compound	system	functional	remark	result
the reaction N2H4* + F* → NH2NH* + HF* on Ir(111) precovered with 7.8 F per nm²	1.03 nm² cell	harmonic transition-state theory on r2SCAN+rVV10//rev-vdW-DF2	the same calculation in rev-vdW-DF2 missed its lab check on clean surfaces' barriers; a lower minimum lies just before the saddle; may be too fast, as any rise to the separated fragments isn't counted	log10 of the site-normalized forward rate constant in s⁻¹ at unit coverages, 200 °C 6.5; log10 of the site-normalized forward rate constant in s⁻¹ at unit coverages, 300 °C 7.7; log10 of the site-normalized forward rate constant in s⁻¹ at unit coverages, 400 °C 8.5
*Rh(CH2CHCH2)3 + *O → *Rh(CH2CHCH2)2 + *CH2CHCH2O on Rh(111)	-	harmonic transition-state theory on optB88-vdW//rev-vdW-DF2	the same calculation in rev-vdW-DF2 missed its lab check on barriers; a lower path, on which other bonds change too, may exist; the barrier may be far too high, as the path may not begin at the reactant's lowest pose; only an estimate, as no saddle converged	log10 of the site-normalized forward rate constant in s⁻¹ at unit coverages, 200 °C 4.9; log10 of the site-normalized forward rate constant in s⁻¹ at unit coverages, 300 °C 6.3; log10 of the site-normalized forward rate constant in s⁻¹ at unit coverages, 400 °C 7.3
breakdown of CCHCHCC already adsorbed on Si/Ti-terminated Ti5Si3(0001) into CHCHC* and C2*	-	harmonic transition-state theory on optB88-vdW//rev-vdW-DF2	the same calculation in rev-vdW-DF2 missed its lab check on barriers; the program warned about an electronic state	log10(k1/s⁻¹), forward step, T = 200 °C 2.3; log10(k1/s⁻¹), forward step, T = 300 °C 4.2; log10(k1/s⁻¹), forward step, T = 400 °C 5.5
Si3H8(a) + Cl(a) → SiH3SiH2SiH2(a) + HCl(a) step on the Si termination of HfSi(210) (axis lengths b < c < a)	-	harmonic transition-state theory on rev-vdW-DF2	this method missed its lab check on barriers; an adsorbate has partly split; a reactant or product has no intact minimum	log10 of the site-normalized forward rate constant in s⁻¹ at unit coverages, 200 °C -7.5; log10 of the site-normalized forward rate constant in s⁻¹ at unit coverages, 300 °C -3.8; log10 of the site-normalized forward rate constant in s⁻¹ at unit coverages, 400 °C -1.1
the reaction AlH2(iPr-amd)* → AlH2* + iPr-amd* on Al-terminated NiAl(100)	iPr-amd: N,N'-diisopropylacetamidinate	harmonic transition-state theory on r2SCAN+rVV10//rev-vdW-DF2	the same calculation in rev-vdW-DF2 missed its lab check on barriers; the barrier may be far too high, as the path may not begin at the reactant's lowest pose	log10(k1/s⁻¹), forward step, T = 200 °C 5.8; log10(k1/s⁻¹), forward step, T = 300 °C 7.2; log10(k1/s⁻¹), forward step, T = 400 °C 8.2; 300 °C reverse rate constant per site at unit coverages, log10(k/s⁻¹) 4.0; log₁₀ of the surface reaction probability per collision from the gas phase at 300 °C 0.0
dissociation step Al(C2H5)3(a) → Al(C2H5)2(a) + C2H5(a) on the Al-terminated Al3Ti(110) slab with extra Al preadsorbed at an areal density of 17.1 nm⁻²	1.4 nm² cell	harmonic transition-state theory on rev-vdW-DF2	this method missed its lab check on clean surfaces' barriers; the surface itself rearranges; may be too fast, as any rise to the separated fragments isn't counted	log10(k1/s⁻¹), forward step, T = 200 °C 10.8; log10(k1/s⁻¹), forward step, T = 300 °C 11.1; log10(k1/s⁻¹), forward step, T = 400 °C 11.4; log₁₀ of the surface reaction probability per collision from the gas phase at 300 °C 0.0
elementary step Ru(CH2C(CH)CH2)(CO)3* → Ru(CO)3* + CH2C(CH)CH2* over Al–Ru-terminated RuAl(110)	-	harmonic transition-state theory on r2SCAN+rVV10//rev-vdW-DF2	the same calculation in rev-vdW-DF2 missed its lab check on barriers; a ligand is bound by another atom than usual; the barrier may be far too high, as the path may not begin at the reactant's lowest pose; the slab's lower magnetic state isn't used	log10(k1/s⁻¹), forward step, T = 200 °C 5.4; log10(k1/s⁻¹), forward step, T = 300 °C 6.8; log10(k1/s⁻¹), forward step, T = 400 °C 7.7
reaction Ru(Me-amd)2(CO)2* → Ru(Me-amd)(CO)2* + Me-amd* on Ru(10-15) precovered with 10.6 B per nm²	1.69 nm² cell, Me-amd: N,N'-dimethylacetamidinate	harmonic transition-state theory on rev-vdW-DF2	this method missed its lab check on clean surfaces' barriers; the surface itself rearranges; a bond is so stretched that an adsorbate may be little more than its pieces; the search may have missed a lower arrangement of the layer; only an estimate, as no saddle converged; may be too fast, as any rise to the separated fragments isn't counted	log10(k1/s⁻¹), forward step, T = 200 °C 9.8; log10(k1/s⁻¹), forward step, T = 300 °C 10.2; log10(k1/s⁻¹), forward step, T = 400 °C 10.5
the reaction H2O* → OH* + H* on Al/Cu-terminated η2-CuAl(001) (axes b < c < a)	-	harmonic transition-state theory on rev-vdW-DF2	this method missed its lab check on barriers	log10(k1/s⁻¹), forward step, T = 200 °C 9.9; log10(k1/s⁻¹), forward step, T = 300 °C 10.4; log10(k1/s⁻¹), forward step, T = 400 °C 10.7; 300 °C reverse rate constant per site at unit coverages, log10(k/s⁻¹) 2.0; log₁₀ of the surface reaction probability per collision from the gas phase at 300 °C 0.0
the reaction Mo(NH3)(CO)6* → Mo(CO)6* + NH3* on Mo/N-terminated β-Mo2N(001)	-	harmonic transition-state theory on optB88-vdW//rev-vdW-DF2	the same calculation in rev-vdW-DF2 missed its lab check on barriers; only an estimate, as no saddle converged	log10(k1/s⁻¹), forward step, T = 200 °C 9.2; log10(k1/s⁻¹), forward step, T = 300 °C 10.2; log10(k1/s⁻¹), forward step, T = 400 °C 11.0
SiH3N(CH3)2* → N(CH3)2* + SiH3* step on Si-terminated TaSi2(10-12) already holding 7.9 CH3* per nm²	1.53 nm² cell	harmonic transition-state theory on RPBE//rev-vdW-DF2	the surface itself rearranges; an adsorbed state may be short-lived; it may split as it lands; the layer has a lower arrangement that the search missed; the saddle has no imaginary mode on a rigid slab; the layer rearranges into a higher form than its reference, and a lower one may exist; may be too fast, as any rise to the separated fragments isn't counted; the reactant is unbound in this method, so this means little	log10(k1/s⁻¹), forward step, T = 200 °C -19.0; log10(k1/s⁻¹), forward step, T = 300 °C -14.1; log10(k1/s⁻¹), forward step, T = 400 °C -10.6
reaction Pt(CH3)3(Cp)* → Pt(cyclo[CCHCHCHCH])(CH3)3* + H* on Si-terminated PtSi(011) (axes b < a < c) precovered with 3.8 CH3 per nm²	1.58 nm² cell	harmonic transition-state theory on optB88-vdW//rev-vdW-DF2	the same calculation in rev-vdW-DF2 missed its lab check on clean surfaces' barriers; may be too fast, as any rise to the separated fragments isn't counted	log10(k1/s⁻¹), forward step, T = 200 °C 3.7; log10(k1/s⁻¹), forward step, T = 300 °C 5.5; log10(k1/s⁻¹), forward step, T = 400 °C 6.8; log10 γ (reaction probability per gas-phase collision with the surface, no blocking by the layer, 300 °C) -0.1
reaction CH* → C* + H* on Ni-terminated δ-Ni2Si(100) (axes b < a < c) precovered with 13.4 Si per nm²	1.05 nm² cell	harmonic transition-state theory on rev-vdW-DF2	this method missed its lab check on clean surfaces' barriers	log10(k1/s⁻¹), forward step, T = 200 °C -5.8; log10(k1/s⁻¹), forward step, T = 300 °C -2.4; log10(k1/s⁻¹), forward step, T = 400 °C -0.1
CH3CHOH(ads) → CH2CHOH(ads) + H(ads) on the Pt(111) surface	-	harmonic transition-state theory on rev-vdW-DF2	this method missed its lab check on barriers	log10(k1/s⁻¹), forward step, T = 200 °C 6.0; log10(k1/s⁻¹), forward step, T = 300 °C 7.1; log10(k1/s⁻¹), forward step, T = 400 °C 7.9; 300 °C reverse rate constant per site at unit coverages, log10(k/s⁻¹) 5.1
reaction Co(acac)3* → Co(CH3C(O)CHC(CH2)O)(acac)2* + H* on Co/Si-terminated CoSi(100) precovered with 10.2 H per nm²	1.56 nm² cell, acac: acetylacetonate	harmonic transition-state theory on r2SCAN+rVV10//rev-vdW-DF2	the same calculation in rev-vdW-DF2 missed its lab check on clean surfaces' barriers; the slab's lower magnetic state isn't used; may be too fast, as any rise to the separated fragments isn't counted	log10(k1/s⁻¹), forward step, T = 200 °C 2.2; log10(k1/s⁻¹), forward step, T = 300 °C 3.5; log10(k1/s⁻¹), forward step, T = 400 °C 4.4; log10 γ (reaction probability per gas-phase collision with the surface, no blocking by the layer, 300 °C) -9.2
splitting of Ni(CH2CHCH2)(CH2CHCH)* into Ni(CH2CHCH2)* and CH2CHCH* on the (010) face of NiSi terminated by nickel and silicon (b the shortest axis, c the longest)	-	harmonic transition-state theory on RPBE//rev-vdW-DF2	-	log10(k1/s⁻¹), forward step, T = 200 °C 6.9; log10(k1/s⁻¹), forward step, T = 300 °C 8.0; log10(k1/s⁻¹), forward step, T = 400 °C 8.7; 300 °C reverse rate constant per site at unit coverages, log10(k/s⁻¹) 0.6
reaction of adsorbed Al(CH3)3Cl with adsorbed MoCl4 to form adsorbed Al(CH3)2Cl and Mo(CH3)Cl4 on Mo(111)	-	harmonic transition-state theory on r2SCAN+rVV10//rev-vdW-DF2	the same calculation in rev-vdW-DF2 missed its lab check on barriers; the path may rise further; the barrier may be far too high, as the path may not begin at the reactant's lowest pose; only an estimate, as no saddle converged; further bonds break past the saddle	log10 of the site-normalized forward rate constant in s⁻¹ at unit coverages, 200 °C 5.7; log10 of the site-normalized forward rate constant in s⁻¹ at unit coverages, 300 °C 6.8; log10 of the site-normalized forward rate constant in s⁻¹ at unit coverages, 400 °C 7.6; 300 °C reverse rate constant per site at unit coverages, log10(k/s⁻¹) -7.2
the reaction Co(iPr-amd)2* → Co(iPr-amd)* + iPr-amd* on Si-terminated CoSi2(111) precovered with 6.1 Co per nm²	1.49 nm² cell, iPr-amd: N,N'-diisopropylacetamidinate	harmonic transition-state theory on optB88-vdW//rev-vdW-DF2	the same calculation in rev-vdW-DF2 missed its lab check on clean surfaces' barriers; the program warned about an electronic state; DFT didn't follow the whole path; may be too fast, as any rise to the separated fragments isn't counted	log10(k1/s⁻¹), forward step, T = 200 °C 8.5; log10(k1/s⁻¹), forward step, T = 300 °C 9.4; log10(k1/s⁻¹), forward step, T = 400 °C 10.1
reaction W(CH3)6* → W(CH3)5* + CH3* on Si-terminated tetragonal WSi2(112) precovered with 7.2 H per nm²	1.24 nm² cell	harmonic transition-state theory on optB88-vdW//rev-vdW-DF2	the same calculation in rev-vdW-DF2 missed its lab check on clean surfaces' barriers; may be too fast, as any rise to the separated fragments isn't counted	log10(k1/s⁻¹), forward step, T = 200 °C 4.5; log10(k1/s⁻¹), forward step, T = 300 °C 6.0; log10(k1/s⁻¹), forward step, T = 400 °C 7.1
reaction ScCp3* → ScCp2* + (Cp)* on Al/Sc-terminated Al3Sc(111) precovered with 10.3 Sc per nm²	2.03 nm² cell	harmonic transition-state theory on r2SCAN+rVV10//rev-vdW-DF2	the same calculation in rev-vdW-DF2 missed its lab check on clean surfaces' barriers; may include the slab's own magnetism; an adsorbed state may be short-lived; it may split as it lands; the program warned about an electronic state; only an estimate, as no saddle converged; may be too fast, as any rise to the separated fragments isn't counted	log10(k1/s⁻¹), forward step, T = 200 °C 7.6; log10(k1/s⁻¹), forward step, T = 300 °C 8.6; log10(k1/s⁻¹), forward step, T = 400 °C 9.3
surface reaction SiH3Cl(ads) → SiH2Cl(ads) + H(ads) on ScSi(010) with mixed Sc/Si termination (c < a < b)	-	harmonic transition-state theory on r2SCAN+rVV10//rev-vdW-DF2	the same calculation in rev-vdW-DF2 missed its lab check on barriers; a lower path, on which other bonds change too, may exist; it probably has a faster way to split; only an estimate, as no saddle converged	log10(k1/s⁻¹), forward step, T = 200 °C 8.4; log10(k1/s⁻¹), forward step, T = 300 °C 9.2; log10(k1/s⁻¹), forward step, T = 400 °C 9.7; 300 °C reverse rate constant per site at unit coverages, log10(k/s⁻¹) 4.0; log₁₀ of the surface reaction probability per collision from the gas phase at 300 °C 0.0
CoH(PF3)3* dissociation into CoH(PF3)2* and PF3* on Co(0001)	-	harmonic transition-state theory on optB88-vdW//rev-vdW-DF2	the same calculation in rev-vdW-DF2 missed its lab check on barriers	log10(k1/s⁻¹), forward step, T = 200 °C 7.4; log10(k1/s⁻¹), forward step, T = 300 °C 8.3; log10(k1/s⁻¹), forward step, T = 400 °C 8.9; 300 °C reverse rate constant per site at unit coverages, log10(k/s⁻¹) 7.1
the reaction chd* → cyclo[CH2CHCHCHCHCH]* + H* on Mo/Si-terminated tetragonal MoSi2(110)	chd: 1,3-cyclohexadiene	harmonic transition-state theory on rev-vdW-DF2	this method missed its lab check on barriers; the barrier may be too low, as DFT didn't follow the whole path	log10(k1/s⁻¹), forward step, T = 200 °C 3.2; log10(k1/s⁻¹), forward step, T = 300 °C 5.0; log10(k1/s⁻¹), forward step, T = 400 °C 6.2; 300 °C reverse rate constant per site at unit coverages, log10(k/s⁻¹) 6.7; log₁₀ of the surface reaction probability per collision from the gas phase at 300 °C 0.0
the reaction Al(CH3CH(CH2)CH3)(hfac)* → Al(CH3CH(CH2)CH3)* + hfac* on Al/Cu-terminated θ-CuAl2(101)	hfac: hexafluoroacetylacetonate	harmonic transition-state theory on RPBE//rev-vdW-DF2	the saddle has no imaginary mode on a rigid slab	log10(k1/s⁻¹), forward step, T = 200 °C 0.5; log10(k1/s⁻¹), forward step, T = 300 °C 2.8; log10(k1/s⁻¹), forward step, T = 400 °C 4.5
decomposition of surface-bound Al(CH3)Cl2 to surface-bound AlCl2 and CH3 on aluminum-terminated Ni2Al3(10-11)	-	harmonic transition-state theory on RPBE//rev-vdW-DF2	-	log10(k1/s⁻¹), forward step, T = 200 °C 5.4; log10(k1/s⁻¹), forward step, T = 300 °C 6.6; log10(k1/s⁻¹), forward step, T = 400 °C 7.4; 300 °C reverse rate constant per site at unit coverages, log10(k/s⁻¹) 7.9; log₁₀ of the surface reaction probability per collision from the gas phase at 300 °C 0.0
reaction NiCp(NO)* → Ni(cyclo[CCHCHCHCH])(NO)* + H* on Si-terminated NiSi2(111) precovered with 2.6 N(CH3)2 per nm²	1.15 nm² cell	harmonic transition-state theory on rev-vdW-DF2	this method missed its lab check on clean surfaces' barriers; the barrier may be too low, as DFT didn't follow the whole path; may be too fast, as any rise to the separated fragments isn't counted	log10(k1/s⁻¹), forward step, T = 200 °C -0.6; log10(k1/s⁻¹), forward step, T = 300 °C 1.7; log10(k1/s⁻¹), forward step, T = 400 °C 3.3; log10 γ (reaction probability per gas-phase collision with the surface, no blocking by the layer, 300 °C) -5.3
SiH3CH3(ads) → CH3(ads) + SiH3(ads) on Mo3Si(110) (Si termination, Cl precoverage 8.9 nm⁻²)	1.35 nm² cell	harmonic transition-state theory on RPBE//rev-vdW-DF2	the layer rearranges into a higher form than its reference, and a lower one may exist	log10(k1/s⁻¹), forward step, T = 200 °C -37.4; log10(k1/s⁻¹), forward step, T = 300 °C -29.3; log10(k1/s⁻¹), forward step, T = 400 °C -23.6; 300 °C reverse rate constant per site at unit coverages, log10(k/s⁻¹) 0.7; log10 γ (reaction probability per gas-phase collision with the surface, no blocking by the layer, 300 °C) -44.8
Si2Cl6* → SiCl2SiCl3* + Cl* on Si-terminated C54-TiSi2(111) with preadsorbed CH3CH(CH3)O at 3.7 nm⁻²	1.36 nm² cell	harmonic transition-state theory on optB88-vdW//rev-vdW-DF2	the same calculation in rev-vdW-DF2 missed its lab check on clean surfaces' barriers; the surface itself rearranges; the barrier may be too low, as DFT didn't follow the whole path; may be too fast, as any rise to the separated fragments isn't counted	log10(k1/s⁻¹), forward step, T = 200 °C 5.2; log10(k1/s⁻¹), forward step, T = 300 °C 6.6; log10(k1/s⁻¹), forward step, T = 400 °C 7.6; log10 γ (reaction probability per gas-phase collision with the surface, no blocking by the layer, 300 °C) -3.7
the reaction CNH2* → CNH* + H* on Si-terminated Mo5Si3(110)	-	harmonic transition-state theory on rev-vdW-DF2	this method missed its lab check on barriers	log10(k1/s⁻¹), forward step, T = 200 °C -1.6; log10(k1/s⁻¹), forward step, T = 300 °C 0.9; log10(k1/s⁻¹), forward step, T = 400 °C 2.6; 300 °C reverse rate constant per site at unit coverages, log10(k/s⁻¹) 3.1